Simulation summary

Within DFT-r2SCAN, InAg2F5 [Cmcm] is found to have a d_max from F to its first coordination shell of 2.418 Å.
C28H12F4N4O2S2 [P-1] (at 2 GPa) was studied in HSE06+D3, where its d_max from F to its first coordination shell equals 1.329 Å and its relative change in volume ΔV/V_0 equals -11.10 %.
C7H5F2NO [P21] (at 4 GPa) was studied in r2SCAN+D3(BJ), where its d_max from F to its first coordination shell equals 1.343 Å and its relative change in volume ΔV/V_0 equals -15.52 %.